DFT results

* 4H-SiC, S_C-V_Si complex, hk pair with h on the C sublattice and k on the Si sublattice, net magnetic moment 2 μB when the charge is 0 and 1 μB when it is -1: DD-r2SCAN (remark: the spin is unsure; such values missed their lab check) PL FWHM (0 K, electron capture, initial charge 0) 0.37 eV, spectral width of the emission at T = 0 K (h⁺ capture, initial q = -1) 0.36 eV